DFT results

AuAg5(10-10) (space group P-62m, #189), 8.6-Å-thick slab by HSE => D(E) averaged from about 0.2 eV below to about 0.2 eV above EF 0.301 states/eV per atom